First-principles data

CH3N(C)CH2CH2N(C)CH2* → CH3N(C)CH2CH2NC* + CH2* on Al/Co-terminated CoAl(110) was studied in rev-vdW-DF2 (remark: this method missed its lab check), where its activation barrier from the adsorbed reactant equals 0.84 eV.